First-principles data

## Cs2Ac2Se3S (Pm)
DFT (PBEsol) results
E_form: -1.81 eV per atom

## Cl2Cs2KO4Rb (Cm)
DFT (PBEsol) results
E_form: -1.27 eV per atom